Relaxed structures from a DFT study of N on As's site at the B core of the 90° Shockley partial in BAs (F-43m)

They can include metastable forms and reference structures, such as a clean host or a free molecule. Learned potentials proposed many of the starting structures, and made any amorphous part.

The defect in the dipole's cell (As287B288N), relaxed in r2SCAN:
576
Lattice="16.5858 -16.6472 0.0114 18.557 16.6472 -0.0169 0 0 13.5337" pbc="T T T"
As 17.339 -14.205 0.024
B 19.253 -13.498 0.022
As 13.293 -11.44 0.016
As 19.166 -11.427 0.016
B 15.247 -10.737 0.018
B 21.086 -10.712 0.008
As 9.283 -8.679 0.015
As 15.209 -8.656 0.013
As 21.051 -8.655 0.008
B 17.169 -7.968 0.013
As 17.183 -5.891 0.012
As 22.989 -5.914 0.008
B 24.934 -5.254 0.023
B 7.257 -5.172 0.008
B 13.265 -5.174 0.006
B 19.147 -5.205 0.01
As 24.964 -3.204 0.032
As 13.34 -3.087 0.005
As 19.224 -3.13 0.01
B 21.196 -2.45 0.002
B 3.208 -2.433 0.023
B 15.354 -2.414 0.007
As 15.566 -0.339 0.019
B 0.984 0.354 0.033
B 6.75 0.402 0.035
B 17.551 0.351 0.003
As 17.777 2.424 0.007
As 30.003 2.38 0.016
B 25.822 3.016 0.035
B 19.771 3.117 0.006
B 31.946 3.131 0.01
As 25.847 5.134 0.016
As 14.065 5.233 0.007
As 19.882 5.192 0.006
B 27.841 5.846 0.004
B 16.011 5.903 0.006
B 21.867 5.874 0.009
As 10.256 8.002 0.002
As 16.047 7.965 0.007
As 21.901 7.96 0.006
B 12.193 8.653 0.019
B 17.988 8.659 0.003
B 23.872 8.653 0.01
As 12.185 10.688 0.034
As 17.972 10.731 0.001
As 23.857 10.749 0.002
B 14.106 11.382 -0.003
B 19.909 11.43 0.001
As 19.833 13.507 0.001
B 15.942 14.183 -0.007
B 26.906 -2.578 0.11
As 2.982 -0.343 0.066
B 11.601 0.573 0.271
As 27.212 -0.583 0.411
B 9.959 0.572 0.938
As 9.339 2.549 1.433
As 29.491 -0.55 1.545
B 10.279 -5.121 1.643
As 10.301 -2.998 1.579
B 5.59 3.196 1.648
B 7.382 5.963 1.639
As 14.418 -14.211 1.711
B 16.346 -13.5 1.714
As 16.248 -11.428 1.708
As 22.064 -11.399 1.686
B 12.262 -10.781 1.707
B 18.186 -10.733 1.707
As 12.241 -8.67 1.698
As 18.146 -8.662 1.704
As 23.942 -8.651 1.679
B 8.29 -7.964 1.708
B 14.217 -7.969 1.706
B 20.088 -7.968 1.702
B 25.879 -7.991 1.702
As 25.874 -5.966 1.711
As 14.232 -5.874 1.705
As 20.1 -5.902 1.702
As 8.29 -5.839 1.694
B 16.216 -5.195 1.705
B 22.048 -5.219 1.701
As 22.111 -3.152 1.701
As 4.244 -3.102 1.713
As 16.293 -3.114 1.707
B 29.702 -2.576 1.697
B 24.063 -2.489 1.717
B 6.202 -2.361 1.72
B 18.284 -2.428 1.701
B 12.384 -2.346 1.675
As 18.475 -0.354 1.691
As 24.234 -0.406 1.684
B 20.478 0.341 1.668
B 33.233 0.35 1.685
B 14.685 0.37 1.719
As 14.861 2.446 1.685
As 20.734 2.41 1.69
As 3.691 2.456 1.683
B 28.877 2.986 1.705
B 16.836 3.127 1.692
B 22.773 3.076 1.692
B 11.18 3.303 1.683
As 28.831 5.122 1.695
As 16.955 5.198 1.697
As 22.854 5.167 1.696
As 11.202 5.312 1.69
B 24.857 5.833 1.716
B 13.138 5.939 1.7
B 18.919 5.89 1.697
As 13.157 7.976 1.707
As 18.961 7.967 1.696
As 24.876 7.954 1.702
B 15.087 8.659 1.699
B 20.92 8.662 1.695
As 15.072 10.714 1.698
As 20.908 10.746 1.694
B 16.992 11.42 1.693
B 22.862 11.457 1.694
As 16.918 13.488 1.687
B 18.828 14.2 1.69
As 18.617 16.292 1.697
B 27.805 -5.313 1.758
As 27.799 -3.287 1.801
As 6.05 -0.259 1.842
As 12.721 -0.273 1.752
B 3.98 0.376 1.755
As 26.737 2.316 1.777
B 26.191 0.287 1.939
As 9.833 -0.232 2.998
B 8.361 3.277 3.215
B 9.4 -2.294 3.28
As 32.28 -0.381 3.343
B 23.298 0.307 3.346
B 30.238 0.314 3.317
As 8.341 5.297 3.312
As 17.359 -14.203 3.397
B 19.278 -13.493 3.395
As 13.29 -11.447 3.397
As 19.17 -11.428 3.396
B 15.247 -10.743 3.399
B 21.091 -10.728 3.39
As 9.28 -8.681 3.397
As 15.21 -8.661 3.396
As 21.05 -8.671 3.391
B 11.252 -7.951 3.384
B 17.17 -7.971 3.397
B 22.98 -7.988 3.381
As 17.184 -5.894 3.395
As 22.977 -5.947 3.391
As 11.257 -5.831 3.364
B 24.915 -5.313 3.396
B 13.253 -5.157 3.395
B 19.146 -5.207 3.394
B 7.307 -5.11 3.394
As 24.927 -3.295 3.4
As 30.64 -3.205 3.408
As 13.307 -3.059 3.401
As 19.222 -3.133 3.391
As 7.296 -2.972 3.385
B 3.199 -2.431 3.396
B 15.338 -2.404 3.401
B 21.185 -2.447 3.389
As 21.345 -0.371 3.373
As 2.982 -0.338 3.406
As 15.547 -0.33 3.434
B 1.004 0.358 3.386
B 11.779 0.402 3.424
B 17.556 0.353 3.406
As 17.779 2.426 3.387
As 23.707 2.365 3.415
As 29.973 2.388 3.378
As 12.018 2.487 3.367
As 6.488 2.559 3.382
B 13.966 3.145 3.39
B 19.776 3.116 3.383
B 31.937 3.12 3.379
As 25.842 5.129 3.434
As 14.058 5.211 3.389
As 19.886 5.194 3.386
B 27.84 5.839 3.395
B 16.007 5.892 3.389
B 21.873 5.878 3.386
B 10.256 5.971 3.377
As 10.254 7.996 3.39
As 16.044 7.956 3.388
As 21.91 7.97 3.385
B 12.195 8.642 3.404
B 17.986 8.655 3.387
B 23.887 8.672 3.388
As 12.189 10.673 3.423
As 17.971 10.727 3.384
As 23.885 10.784 3.382
B 14.101 11.387 3.397
B 19.907 11.428 3.383
As 19.829 13.504 3.378
B 15.938 14.183 3.377
B 26.824 -2.59 3.508
B 25.811 3.01 3.478
B 6.929 0.564 3.679
As 26.512 -0.588 3.812
B 8.569 0.559 4.387
As 24.22 -0.562 4.931
As 9.196 2.519 4.925
As 10.289 -3.003 5.032
B 33.227 0.348 5.045
B 7.387 5.94 5.041
As 14.413 -14.215 5.089
B 16.355 -13.506 5.095
As 16.248 -11.434 5.093
As 22.054 -11.396 5.095
B 12.286 -10.747 5.088
B 18.188 -10.741 5.093
As 12.255 -8.651 5.078
As 18.144 -8.67 5.09
As 23.946 -8.663 5.072
B 8.288 -7.967 5.089
B 14.225 -7.958 5.085
B 20.087 -7.982 5.087
B 25.878 -7.987 5.092
As 25.874 -5.956 5.1
As 14.238 -5.869 5.082
As 20.092 -5.919 5.086
As 8.289 -5.845 5.082
B 27.809 -5.303 5.126
B 16.22 -5.192 5.085
B 22.036 -5.249 5.083
B 10.273 -5.123 5.061
As 22.081 -3.196 5.081
As 4.222 -3.122 5.081
As 16.3 -3.114 5.086
B 24.02 -2.575 5.076
B 29.66 -2.503 5.088
B 6.156 -2.369 5.075
B 18.289 -2.425 5.084
B 12.335 -2.344 5.115
As 29.479 -0.409 5.055
As 18.484 -0.35 5.092
B 20.465 0.347 5.072
B 3.85 0.371 5.116
B 14.571 0.374 5.138
As 14.875 2.443 5.09
As 20.715 2.418 5.084
As 3.658 2.459 5.088
B 16.847 3.122 5.083
B 22.739 3.098 5.084
B 28.957 3.09 5.096
B 5.543 3.209 5.091
B 11.13 3.178 5.058
As 11.176 5.237 5.065
As 16.956 5.197 5.082
As 22.842 5.181 5.084
As 28.882 5.176 5.082
B 13.119 5.903 5.083
B 18.921 5.886 5.079
B 24.842 5.857 5.1
As 13.146 7.952 5.09
As 18.96 7.963 5.078
As 24.87 7.964 5.085
B 15.083 8.64 5.08
B 20.919 8.655 5.077
As 15.073 10.695 5.079
As 20.903 10.738 5.073
B 16.991 11.418 5.075
B 22.854 11.443 5.072
As 16.924 13.491 5.07
B 18.837 14.202 5.07
As 18.636 16.294 5.056
As 27.797 -3.271 5.161
As 5.802 -0.286 5.159
As 12.492 -0.256 5.226
As 26.987 2.351 5.165
B 27.529 0.31 5.326
As 8.678 -0.268 6.389
As 11.27 -5.852 6.748
B 9.13 -2.328 6.656
As 21.423 -0.379 6.729
As 32.358 -0.374 6.746
B 23.476 0.307 6.701
B 30.415 0.308 6.715
As 23.746 2.374 6.745
B 8.364 3.238 6.708
As 8.336 5.266 6.735
As 17.358 -14.204 6.797
B 19.282 -13.498 6.805
As 13.295 -11.44 6.782
As 19.174 -11.429 6.79
B 15.249 -10.738 6.784
B 21.095 -10.721 6.791
As 9.282 -8.678 6.782
As 15.21 -8.656 6.779
As 21.056 -8.663 6.784
B 11.257 -7.961 6.767
B 17.17 -7.968 6.78
B 22.992 -7.981 6.773
As 17.183 -5.891 6.779
As 22.994 -5.927 6.777
B 24.935 -5.258 6.789
B 7.254 -5.173 6.773
B 13.263 -5.171 6.775
B 19.147 -5.206 6.777
As 24.964 -3.207 6.798
As 30.642 -3.222 6.762
As 7.187 -3.081 6.762
As 13.335 -3.081 6.775
As 19.223 -3.13 6.776
B 3.212 -2.43 6.787
B 15.351 -2.41 6.777
B 21.195 -2.45 6.768
As 2.984 -0.34 6.823
As 15.561 -0.334 6.791
B 0.989 0.354 6.796
B 6.747 0.391 6.833
B 17.547 0.352 6.773
As 17.77 2.425 6.783
As 30.005 2.38 6.781
As 6.513 2.482 6.781
As 12.056 2.559 6.791
B 25.821 3.016 6.801
B 19.766 3.118 6.777
B 31.949 3.13 6.775
B 13.99 3.181 6.777
As 25.847 5.134 6.782
As 14.071 5.23 6.779
As 19.88 5.193 6.775
B 27.84 5.847 6.77
B 10.255 5.945 6.759
B 16.014 5.904 6.774
B 21.865 5.874 6.776
As 10.254 7.977 6.765
As 16.049 7.965 6.774
As 21.901 7.96 6.772
B 12.191 8.64 6.784
B 17.99 8.66 6.77
B 23.871 8.652 6.776
As 12.182 10.679 6.8
As 17.973 10.731 6.768
As 23.856 10.749 6.767
B 14.103 11.376 6.763
B 19.911 11.431 6.766
As 19.835 13.508 6.765
B 15.941 14.181 6.759
B 26.906 -2.579 6.876
B 11.615 0.571 7.044
As 27.212 -0.585 7.177
B 9.97 0.566 7.718
As 10.294 -3.004 8.35
As 29.491 -0.552 8.311
B 10.276 -5.125 8.415
As 24.234 -0.406 8.449
B 20.477 0.341 8.435
B 33.233 0.349 8.449
As 9.338 2.509 8.389
B 7.397 5.928 8.444
As 14.419 -14.212 8.476
B 16.348 -13.501 8.48
As 16.249 -11.429 8.475
As 22.073 -11.417 8.482
B 12.262 -10.781 8.472
B 18.187 -10.735 8.476
As 12.24 -8.67 8.464
As 18.146 -8.663 8.471
As 23.95 -8.673 8.464
B 8.289 -7.965 8.474
B 14.217 -7.969 8.472
B 20.089 -7.968 8.471
B 25.88 -7.997 8.466
As 25.874 -5.971 8.473
As 14.231 -5.874 8.471
As 20.1 -5.902 8.468
As 8.287 -5.841 8.461
B 27.804 -5.316 8.523
B 16.215 -5.194 8.471
B 22.048 -5.221 8.465
As 22.112 -3.153 8.465
As 4.235 -3.112 8.481
As 16.293 -3.113 8.474
B 29.702 -2.578 8.463
B 24.063 -2.489 8.481
B 6.19 -2.377 8.488
B 18.283 -2.428 8.467
B 12.38 -2.343 8.452
As 18.474 -0.353 8.458
As 12.721 -0.267 8.537
B 3.953 0.367 8.527
B 14.684 0.372 8.498
As 26.737 2.316 8.542
As 14.852 2.448 8.491
As 20.733 2.411 8.458
As 3.699 2.45 8.501
B 28.876 2.985 8.47
B 16.831 3.127 8.481
B 22.772 3.076 8.459
B 5.611 3.172 8.507
B 11.175 3.302 8.453
As 28.831 5.122 8.461
As 16.953 5.198 8.469
As 22.853 5.166 8.463
As 11.201 5.31 8.47
B 24.856 5.832 8.483
B 13.136 5.938 8.469
B 18.917 5.889 8.466
As 13.156 7.974 8.475
As 18.959 7.965 8.463
As 24.875 7.953 8.468
B 15.086 8.658 8.466
B 20.918 8.659 8.462
As 15.071 10.713 8.465
As 20.904 10.742 8.46
B 16.991 11.419 8.459
B 22.858 11.45 8.46
As 16.918 13.487 8.452
B 18.828 14.199 8.455
As 18.617 16.29 8.461
As 27.799 -3.289 8.566
As 5.993 -0.285 8.598
B 26.191 0.287 8.704
As 9.87 -0.241 9.726
B 22.977 -7.981 10.148
As 11.257 -5.835 10.132
B 9.381 -2.321 10.064
As 21.346 -0.371 10.138
As 32.281 -0.381 10.109
B 23.299 0.306 10.111
B 30.238 0.314 10.083
As 29.971 2.387 10.143
B 31.934 3.119 10.143
As 8.369 5.268 10.137
As 23.879 10.778 10.149
B 19.904 11.424 10.15
As 19.823 13.499 10.145
B 15.939 14.184 10.143
As 17.346 -14.205 10.169
B 19.26 -13.497 10.178
As 13.289 -11.447 10.163
As 19.167 -11.43 10.168
B 15.245 -10.743 10.164
B 21.088 -10.729 10.165
As 9.28 -8.683 10.163
As 15.209 -8.661 10.162
As 21.049 -8.671 10.16
B 11.252 -7.954 10.151
B 17.168 -7.971 10.162
As 17.184 -5.894 10.16
As 22.976 -5.943 10.154
B 24.915 -5.312 10.159
B 13.253 -5.159 10.162
B 19.146 -5.206 10.159
B 7.301 -5.119 10.162
As 24.928 -3.295 10.165
As 30.641 -3.204 10.175
As 13.308 -3.063 10.17
As 19.222 -3.133 10.156
As 7.277 -2.986 10.158
B 3.191 -2.44 10.165
B 15.339 -2.406 10.17
B 21.186 -2.447 10.153
As 2.963 -0.348 10.177
As 15.549 -0.332 10.207
B 0.993 0.355 10.155
B 11.774 0.42 10.218
B 17.558 0.352 10.176
As 17.782 2.425 10.162
As 23.709 2.364 10.181
As 11.912 2.507 10.192
B 25.812 3.009 10.243
B 19.778 3.115 10.153
B 13.902 3.151 10.194
As 25.842 5.128 10.2
As 14.047 5.215 10.165
As 19.886 5.193 10.154
B 27.84 5.838 10.161
B 16.001 5.89 10.159
B 21.873 5.876 10.154
B 10.261 5.997 10.155
As 10.255 8.011 10.156
As 16.041 7.955 10.157
As 21.909 7.968 10.152
B 12.197 8.649 10.171
B 17.983 8.653 10.155
B 23.886 8.668 10.156
As 12.19 10.678 10.189
As 17.968 10.725 10.151
B 14.103 11.39 10.163
B 26.825 -2.59 10.274
As 6.598 2.521 10.254
B 6.85 0.461 10.405
B 8.537 3.209 10.465
As 26.512 -0.588 10.577
B 8.424 0.205 10.994
As 24.222 -0.562 11.696
As 12.255 -8.654 11.844
As 23.94 -8.641 11.838
As 14.24 -5.873 11.848
B 22.034 -5.243 11.846
B 10.273 -5.131 11.83
As 22.081 -3.193 11.846
As 10.292 -3.01 11.802
B 24.021 -2.575 11.842
B 18.292 -2.427 11.85
As 29.48 -0.407 11.822
B 20.469 0.346 11.839
B 33.223 0.348 11.813
As 20.722 2.417 11.85
N 9.268 2.949 11.796
B 16.839 3.121 11.849
B 10.788 3.217 11.828
As 16.953 5.195 11.849
As 28.882 5.176 11.849
As 11.172 5.274 11.84
B 18.919 5.885 11.846
B 7.385 5.975 11.809
As 18.958 7.961 11.845
B 15.083 8.645 11.848
B 20.916 8.651 11.845
As 15.073 10.699 11.846
As 20.898 10.732 11.841
B 16.991 11.419 11.842
B 22.848 11.434 11.841
As 16.922 13.492 11.837
B 18.835 14.2 11.838
As 18.631 16.292 11.826
As 14.402 -14.215 11.855
B 16.339 -13.507 11.861
As 16.242 -11.433 11.858
As 22.059 -11.402 11.857
B 12.286 -10.748 11.854
B 18.181 -10.738 11.858
As 18.141 -8.667 11.855
B 8.288 -7.97 11.856
B 14.225 -7.96 11.851
B 20.082 -7.976 11.851
B 25.876 -7.975 11.859
As 20.09 -5.915 11.851
As 25.874 -5.948 11.866
As 8.287 -5.848 11.85
B 27.81 -5.298 11.892
B 16.221 -5.194 11.851
As 27.798 -3.268 11.927
As 4.209 -3.135 11.851
As 16.304 -3.117 11.852
B 29.661 -2.501 11.854
B 6.138 -2.387 11.853
B 12.338 -2.347 11.881
As 18.489 -0.352 11.858
As 5.76 -0.312 11.941
B 3.823 0.365 11.886
B 14.568 0.373 11.907
As 14.858 2.443 11.858
As 26.987 2.351 11.931
As 3.645 2.453 11.859
B 22.743 3.097 11.851
B 28.957 3.089 11.862
B 5.531 3.185 11.861
As 22.843 5.18 11.851
B 13.116 5.916 11.854
B 24.843 5.856 11.867
As 13.146 7.963 11.859
As 24.869 7.963 11.852
As 12.49 -0.259 12.003
B 27.529 0.31 12.092
As 8.666 -0.24 13.097
B 8.535 3.248 13.142
B 9.133 -2.324 13.407
B 11.258 -7.964 13.534
B 22.983 -7.96 13.532
As 11.272 -5.856 13.515
As 30.643 -3.218 13.53
As 7.188 -3.08 13.53
As 21.425 -0.379 13.497
As 32.358 -0.372 13.515
B 23.478 0.307 13.468
B 30.415 0.309 13.483
As 23.748 2.374 13.512
As 6.603 2.496 13.47
As 11.977 2.571 13.509
B 13.942 3.185 13.515
As 8.346 5.291 13.474
B 10.255 5.985 13.524
